First-principles data

## Cs2CrI4 (P4/mmm)
r²SCAN results
formation enthalpy: -1.27 eV/atom

## triclinic GaFe3BaS7 (#1)
r²SCAN results
formation enthalpy: -0.91 eV/atom

## Hf5Sn2Te3Se9 (Pm)
r2SCAN+rVV10 results
formation enthalpy: -1.18 eV/atom

## rhombohedral W2MnO7 (#148)
GGA-PBE results
magnetization M: 0.00 Bohr magnetons per atom